crystal & symmetry & method & remark & excess enthalpy over a mechanical mixture of Pm SnGe$_3$STe$_3$ and Pm SnGe$_3$SSe$_3$ [meV/atom] \\
\hline
ordered Sn$_{0.25}$Ge$_{0.75}$S$_{0.25}$Te$_{0.5}$Se$_{0.25}$ & P1, no. 1 & SevenNet-l3i5 (machine-learned potential) & doubtful: the cell and its end members may not have kept one structure & -3.503 \\